DFT results

We ran AMSET without the carriers' screening of phonons (r2SCAN's bands fitted to HSE06's, with spin-orbit coupling) on ZnInAsTe (space group R3m) and found that its (S²σ)_max along the best-performing axis (n-type, T = 600 K, AMSET) is 8.1 μW/(cm K²), its AMSET n-type conductivity at 600 K for n = 10¹⁹ cm⁻³ is 718 S/cm and its μ_e (n = 10¹⁹ cm⁻³, 600 K, AMSET) is 448 cm2/V·s.